Calculated properties

ReRuAl₂ [P4/nmm] / r2SCAN / density ρ: 10.26 g/cm³ / signed distance to the hull of all other phases (positive above): 6 meV atom⁻¹ / atomisation energy per atom: 5.84 eV per atom / electronic density of states at the Fermi level N(E_F): 0.31 per eV per atom
LiMn₆Sb₆ [P6̄2m] / r2SCAN / density ρ: 6.53 g/cm³ / signed distance to the hull of all other phases (positive above): 55 meV atom⁻¹ / atomisation energy per atom: 3.03 eV per atom / electronic density of states at the Fermi level N(E_F): 0.40 per eV per atom
Li₂ReO₃ [C2/m] / r2SCAN / density ρ: 7.99 g/cm³ / signed distance to the hull of all other phases (positive above): 20 meV atom⁻¹ / atomisation energy per atom: 5.15 eV per atom
Mg₃NiS₄ [Pm3̄m] / r2SCAN+rVV10 / density ρ: 3.25 g/cm³ / signed distance to the hull of all other phases (positive above): 51 meV atom⁻¹ / atomisation energy per atom: 4.18 eV per atom
GaBr3 [P21/c] / r2SCAN+D4 / density ρ: 3.93 g/cm³ / signed distance to the hull of all other phases (positive above): -201 meV atom⁻¹; vs lab value: GaBr3 (Pbca): density 3.74 g/cm³
CsAuTe [Pmma] / r2SCAN / density ρ: 6.18 g/cm³ / signed distance to the hull of all other phases (positive above): -53 meV atom⁻¹ / atomisation energy per atom: 2.96 eV per atom
K₃RuO₄ [P1̄] / r2SCAN / density ρ: 3.44 g/cm³ / atomisation energy per atom: 4.00 eV per atom
perovskite LaYO₃ / r2SCAN+rVV10 / density ρ: 6.05 g/cm³ / signed distance to the hull of all other phases (positive above): 12 meV atom⁻¹ / atomisation energy per atom: 7.24 eV per atom